Simulation summary

Within r2SCAN, ordered CaHf₀.₅Zr₀.₅Sb₁.₅P₀.₅ in No. 6 is found to have a formation energy from the elements of -1.05 eV atom⁻¹.

Within PBEsol, RbZn₂AlS₄ in No. 121 is found to have a G_H of 14.15 GPa, an aggregate Young's modulus Y (VRH) of 38.74 GPa, a C11 of 88.92 GPa, a C12 of 64.95 GPa and a C13 of 44.95 GPa.